Simulation summary

Calculations on the Ta-B pair (Ta on Cu's site and interstitial B) in Cu (space group Fm-3m) (108-site supercell, 2.16 Å apart, sharing 4 host neighbours, B beside 5 Cu) with RPBE on rescaled r2SCAN geometries (remark: not checked against measurements; the lone B has another site of nearly the same energy) yield a binding energy (positive if they attract) of 0.313 eV.